Simulation summary

Crystal	Space group	Method	c44 [GPa]	ν (Hill average)	Aggregate compressional wave velocity VP [km s⁻¹]	Polycrystalline shear wave velocity [km s⁻¹]	θD from elastic constants [K]
Ti3Nb3Au2	R32	PET-MAD-S 1.6 (machine-learned potential)	79.99	0.320	4.954	2.547	329.6